{"compound": "gas-phase fragmentation of SiCl2(SH)⁺ to Cl⁺ and neutral SiCl(SH)", "method": "ωB97M-V//ωB97X-D3(BJ)", "remark": "not checked against measurements", "reaction energy for dissociation at 0 K [eV]": 8.40}
{"compound": "gas-phase fragmentation of the GaH(PH3)⁻ anion to H⁻ and neutral Ga(PH3)", "method": "ωB97M-V//ωB97X-D3(BJ)", "remark": "not checked against measurements", "reaction energy for dissociation at 0 K [eV]": 2.15}
{"compound": "gas-phase fragmentation of GaClI2⁺ to I⁺ and neutral GaClI", "method": "ωB97M-V//ωB97X-D3(BJ)", "remark": "not checked against measurements", "reaction energy for dissociation at 0 K [eV]": 3.44}
{"compound": "gas-phase fragmentation of the NbOCl2⁻ anion to O⁻ and neutral NbCl2", "method": "ωB97M-V//ωB97X-D3(BJ)", "remark": "not checked against measurements; a ground state's spin is unsure", "reaction energy for dissociation at 0 K [eV]": 7.91}
{"compound": "loss of neutral CH2 from CH2CN⁻ to form CN⁻ in the gas phase", "system": "parent molecule: cyanomethyl radical", "method": "ωB97M-V//ωB97X-D3(BJ)", "remark": "not checked against measurements", "reaction energy for dissociation at 0 K [eV]": 3.54}
{"compound": "gas-phase fragmentation of the IrOF3⁻ anion to F⁻ and neutral IrOF2", "method": "ωB97M-V//ωB97X-D3(BJ)", "remark": "not checked against measurements; a ground state's spin is unsure", "reaction energy for dissociation at 0 K [eV]": 3.70}
{"compound": "gas-phase dissociation AsCl2(SMe)⁻ → AsCl2⁻ + SMe", "method": "ωB97M-V//ωB97X-D3(BJ)", "remark": "not checked against measurements; a ground state's spin is unsure", "reaction energy for dissociation at 0 K [eV]": 2.30}
{"compound": "gas-phase dissociation P(NMe2)3⁺ → P(NMe2)2 + NMe2⁺", "method": "ωB97M-V//ωB97X-D3(BJ)", "remark": "not checked against measurements; a ground state's spin is unsure; the ion is taken intact, though it has a lower isomer", "reaction energy for dissociation at 0 K [eV]": 5.00}
{"compound": "gas-phase dissociation HfEt(NMe2)3⁻ → HfEt(NMe2)2⁻ + NMe2", "method": "ωB97M-V//ωB97X-D3(BJ)", "remark": "not checked against measurements; the ion is at best metastable", "reaction energy for dissociation at 0 K [eV]": 3.39}
{"compound": "gas-phase fragmentation of the SnO2⁻ anion to O⁻ and neutral SnO", "method": "ωB97M-V//ωB97X-D3(BJ)", "remark": "not checked against measurements", "reaction energy for dissociation at 0 K [eV]": 3.17}
{"compound": "VO2(OH)⁺ → OH⁺ + VO2 (gas phase)", "method": "ωB97M-V//ωB97X-D3(BJ)", "remark": "not checked against measurements; unsure, as CCSD(T) disagrees; the double hybrid and the other functionals disagree", "reaction energy for dissociation at 0 K [eV]": 6.77}
{"compound": "gas-phase fragmentation of the PtBr4⁻ anion to Br⁻ and neutral PtBr3", "method": "ωB97M-V//ωB97X-D3(BJ)", "remark": "not checked against measurements", "reaction energy for dissociation at 0 K [eV]": 3.03}
{"compound": "AlCl2⁺ + AsH3 dissociation channel of isolated AlCl2(AsH3)⁺", "method": "ωB97M-V//ωB97X-D3(BJ)", "remark": "not checked against measurements", "reaction energy for dissociation at 0 K [eV]": 1.86}
{"compound": "gas-phase dissociation SiMe3(OtBu)⁺ → SiMe2(OtBu)⁺ + CH3", "method": "ωB97M-V//ωB97X-D3(BJ)", "remark": "not checked against measurements", "reaction energy for dissociation at 0 K [eV]": 0.64}
{"compound": "ZrFCl3⁺ → ZrCl3⁺ + F (gas phase)", "method": "ωB97M-V//ωB97X-D3(BJ)", "remark": "not checked against measurements", "reaction energy for dissociation at 0 K [eV]": 3.01}
{"compound": "dissociation of WO2(NH2)2⁻ into WO(NH2)2⁻ and O in the gas phase", "method": "ωB97M-V//ωB97X-D3(BJ)", "remark": "not checked against measurements", "reaction energy for dissociation at 0 K [eV]": 7.23}
{"compound": "gas-phase fragmentation of the SnH2(CF3)⁻ anion to H⁻ and neutral SnH(CF3)", "method": "ωB97M-V//ωB97X-D3(BJ)", "remark": "not checked against measurements", "reaction energy for dissociation at 0 K [eV]": 3.75}
{"compound": "dissociation of NiCl2(NH3)⁻ into NiCl(NH3)⁻ and Cl in the gas phase", "method": "ωB97M-V//ωB97X-D3(BJ)", "remark": "not checked against measurements; a ground state's spin is unsure; spin-contaminated", "reaction energy for dissociation at 0 K [eV]": 4.99}
{"compound": "gas-phase fragmentation [CHF2CHF]⁻ (weakly associated fragments) → [CHF2]⁻ + CHF", "system": "parent molecule: 1,2,2-trifluoroethyl radical", "method": "ωB97M-V//ωB97X-D3(BJ)", "remark": "not checked against measurements", "reaction energy for dissociation at 0 K [eV]": 4.83}
{"compound": "the gas-phase dissociation PhCHO⁺ → C7H5O (SMILES O=[C]c1ccccc1) + H⁺", "system": "parent molecule: benzaldehyde", "method": "ωB97M-V//ωB97X-D3(BJ)", "remark": "not checked against measurements", "reaction energy for dissociation at 0 K [eV]": 7.92}
{"compound": "the gas-phase dissociation SiHClBr2⁺ → SiHClBr + Br⁺", "method": "ωB97M-V//ωB97X-D3(BJ)", "remark": "not checked against measurements", "reaction energy for dissociation at 0 K [eV]": 5.24}
{"compound": "unimolecular decomposition of isolated PO⁺ to P and O⁺", "method": "ωB97M-V//ωB97X-D3(BJ)", "remark": "not checked against measurements; unsure, as CCSD(T) disagrees", "reaction energy for dissociation at 0 K [eV]": 11.72}
{"compound": "the gas-phase dissociation WO2(OEt)2⁺ → WO(OEt)2⁺ + O", "method": "ωB97M-V//ωB97X-D3(BJ)", "remark": "not checked against measurements", "reaction energy for dissociation at 0 K [eV]": 4.09}
{"compound": "gas-phase dissociation InMe2I⁻ → InMe2 + I⁻", "method": "ωB97M-V//ωB97X-D3(BJ)", "remark": "not checked against measurements", "reaction energy for dissociation at 0 K [eV]": 1.19}